First-principles data

crystal	symmetry	system	method	remark	result
CuIn2Sn2	Fmm2	-	DFT-PBEsol	-	density of states within about 0.4 eV of the Fermi level 0.459 states/eV per atom; highest zone-centre vibration of the computed cell 142.8 cm⁻¹
ordered ZrBr2.5Cl0.5	Amm2, orthorhombic	-	HSE06+D3(BJ)	-	energy of formation -1.80 eV per atom
rock salt ScN	Fm-3m, cubic	+4.5% uniaxial strain along [111], other dimensions held	SOGGA	-	lowest optical phonon at the zone centre (negative if imaginary) 262.6 cm⁻¹
Ga3BP4	R3m, rhombohedral	+2% uniaxial strain along [0001], other dimensions held	DFT-r2SCAN	doubtful	mean electronic relative permittivity 9.685; long-wavelength refractive index (mean over directions) 3.112
Ta5Ti	C2/m, monoclinic	-	r2SCAN+rVV10	-	calculated band gap 0.00 eV
AgMn2GaSe4	I-42m	-	DFT-PBEsol	not the ground state	energy of formation -0.31 eV per atom
Pt2B	P63/mmc, hexagonal	+2.25% biaxial strain in the (0001) plane	HISS+SOC	-	density of states within about 0.2 eV of the Fermi level 0.427 states/eV per atom; mean in-plane stress, positive in tension 7.737 GPa
Ni5Al3	Cmmm	-	DFT-HSE06	without LO-TO splitting	top optical phonon 405 cm⁻¹
TiCuNi2	I4/mmm, tetragonal	-	SCAN	-	density of states within about 0.2 eV of the Fermi level 0.421 states/eV per atom; mean Fermi velocity 4.174 10⁵ m/s
NbZrN2	P4/mmm, tetragonal	-	WC	doubtful: it includes the strain energy of another functional's geometry	energy of mixing from ZrN and NbN in the Fm-3m structure 18.43 meV/atom
Bi2IrLiO6	R3, rhombohedral	-3.6% biaxial strain in the (11-20) plane, other dimensions held	PET-OMat-S (machine-learned potential)	-	lowest optical phonon at the zone centre (negative if imaginary) 96.99 cm⁻¹
RhMoWTa	P4mm, tetragonal	-	PET-OMat-S (machine-learned potential)	-	shear modulus (Hill average) 67.19 GPa; Young's modulus (Hill average) 184.4 GPa; elastic constant C11 313.5 GPa; elastic constant C12 221.3 GPa; elastic constant C13 204.0 GPa; elastic constant C33 283.8 GPa